DFT results

- La6YS8 (space group I4/mmm), neutral S vacancy (5-fold site), 30-atom cell: PBEsol density of states N(E) averaged over approximately EF ± 0.4 eV 0.526 states/eV per atom
- Ag5CuSn2 (space group #42), substitutional gold on the silver site (site 2 of 5), 1 in 20: r2SCAN density of states N(E) averaged over approximately EF ± 0.4 eV 0.267 states/eV per atom
- ZrTiTa2N4 (space group Pmm2), Pb substituting for Ti, 1 in 4: BEEF-vdW density of states N(E) averaged over approximately EF ± 0.4 eV 0.373 states/eV per atom
- Ca2IrPt3Si4 (space group #21): HSEsol density of states N(E) averaged over approximately EF ± 0.4 eV 0.258 states/eV per atom
- Si7C3Ge4 (space group P1): PBEsol density of states N(E) averaged over approximately EF ± 0.4 eV 0.108 states/eV per atom
- Ru2NiCuAl2 (space group #99), neutral nickel-on-copper antisite, 24-atom cell: r2SCAN+rVV10 density of states N(E) averaged over approximately EF ± 0.4 eV 0.875 states/eV per atom
- ZrFe4P2 (space group #136): optB88-vdW density of states N(E) averaged over approximately EF ± 0.4 eV 0.927 states/eV per atom, electron spin polarization in an energy window around EF -7.72 %, max. atomic spin moment ms 1.567 μ_B
- Sr3Cu2Ge3 (space group Cmcm): r2SCAN+D3(BJ) density of states N(E) averaged over approximately EF ± 0.4 eV 0.483 states/eV per atom
- Hf2AgS4 (space group Fd-3m), Au substituting for Ag, 25% Au: mBEEF density of states N(E) averaged over approximately EF ± 0.4 eV 0.373 states/eV per atom
- Ag2CrO2 (space group #164), neutral chromium vacancy defect, 35-atom cell: r2SCAN+rVV10 density of states N(E) averaged over approximately EF ± 0.4 eV 0.222 states/eV per atom, electron spin polarization in an energy window around EF 74.67 %, total spin moment ms of the cell 13.45 μ_B, max. atomic spin moment ms 2.058 μ_B
- Ca2Pd3AgAs4 (space group #115): r2SCAN density of states N(E) averaged over approximately EF ± 0.4 eV 0.341 states/eV per atom
- AgIn4 (space group #139), neutral carbon in an interstitial position, 25-atom cell: MS-PBEl (remark: doubtful) density of states N(E) averaged over approximately EF ± 0.4 eV 0.376 states/eV per atom
- Ba2TiRuO6 (space group #65), substitutional potassium on the barium site, 1 in 6: EV93 density of states N(E) averaged over approximately EF ± 0.4 eV 0.318 states/eV per atom, electron spin polarization in an energy window around EF -8.84 %, total spin moment ms of the cell 4.161 μ_B, max. atomic spin moment ms 1.287 μ_B
- Sr3Sn4Sb (space group I4/mcm), K substituting for Sr (11-fold site), 1 in 12: PBEsol density of states N(E) averaged over approximately EF ± 0.4 eV 0.517 states/eV per atom
- RhSn2 (space group #140), substitutional nickel on the tin site, 1 in 16: r2SCAN density of states N(E) averaged over approximately EF ± 0.4 eV 0.449 states/eV per atom
- LaPd5P (space group #123), substitutional calcium on the lanthanum site, 1 in 4: vdW-DF2 density of states N(E) averaged over approximately EF ± 0.4 eV 0.379 states/eV per atom